{"compound": "Os(0001)/graphite-structured C(0001) interface", "method": "r2SCAN+rVV10", "interlayer distance at the interface [Å]": 3.70}
{"compound": "cubic Bi₄Si₃O₁₂(110)/tetragonal CaHI(001) interface", "method": "r2SCAN+rVV10 with HSE06 band edges", "valence band discontinuity ΔE_v (positive if higher in Bi₄Si₃O₁₂) [eV]": -1.39}
{"compound": "S_Si substitutional defect at the Si(001)-SiO₂ interface, abrupt-interface model", "system": "at a coverage of 1.69 × 10¹⁴ atoms cm⁻²", "method": "r2SCAN meta-GGA", "remark": "another sort of site lies lower; energies inside the oxide are probably several eV too high; a lone dopant may differ; an idealized interface; this method failed its lab check", "relative energy (O site in bulk-like SiO₂ vs. main interface site) [eV]": -1.29, "relative energy (Si site in bulk-like SiO₂ vs. main interface site) [eV]": 7.85}
{"compound": "Ca(001)/Sc₂O₃(110) interface", "method": "r2SCAN+rVV10", "interlayer distance at the interface [Å]": 1.74}
{"compound": "interstitial oxygen segregated at the NiSi(101)/Si(111) interface", "system": "at a coverage of 0.97 × 10¹⁴ atoms cm⁻²", "method": "r2SCAN meta-GGA", "remark": "another sort of site lies lower; an idealized interface; this method failed its lab check", "interface segregation energy E_seg with respect to bulk Si [eV]": -0.58, "E_seg (relative to bulk NiSi) [eV]": -3.17, "change in n-type Schottky barrier height (doped − undoped) [eV]": -0.01}
{"compound": "amorphous SiO2/largely crystalline HfO2 with an oxide layer of 75% Lu and 25% Ba", "method": "r2SCAN meta-GGA", "remark": "a learned potential made the glass", "V_t shift [V]": -0.548, "additional thickness [Å]": 2.618, "relative energy per cation (crystalline oxide = 0) [eV]": -0.322}
{"compound": "tetragonal AlGaAs₂(001) [zincblende (100)]/cubic GaAs(100) interface, lattice match 2", "method": "r2SCAN+rVV10", "remark": "not checked against measurements", "valence band discontinuity ΔE_v (positive if higher in AlGaAs₂) [eV]": -0.26, "conduction band discontinuity ΔE_c (positive if higher in AlGaAs₂) [eV]": 0.19, "experiment": "the interface of GaAs with Ga0.5Al0.5As: valence band offset = 210 meV (in size, deduced from two-dimensional hole gas at modulation-doped heterojunction)"}
{"compound": "Nb6C5 on 3C-SiC(001)", "method": "r2SCAN meta-GGA", "interface energy per unit area [J/m^2]": 2.63}